hexagonal potassium beryllium hydride (KBeH3) (P63/mmc, no. 194)
functional: r2SCAN
theoretical density: 1.61 g/cm^3
ΔE vs. competing phases: 92 meV per atom
cohesive energy (E_coh): 2.56 eV per atom

tetragonal RbBaSr3MgSbTe4 (P4/nmm, no. 129), temperature: 300
functional: r2SCAN
c-axis lattice thermal conductivity at room temperature from the Boltzmann transport equation with r2SCAN: 1.07 W/m·K